At the a collision-limit estimate on ωB97M-V//PBE0-D3(BJ) level, the gas-phase reaction Nb(NtBu)Br3 → Nb(NtBu)Br2 + Br (remark: not checked against measurements) shows a maximum possible log10 k∞ at 200 °C, k∞ in s⁻¹ of -21.6, a maximum possible log10 k∞ at 300 °C, k∞ in s⁻¹ of -14.7 and a maximum possible log10 k∞ at 400 °C, k∞ in s⁻¹ of -9.7.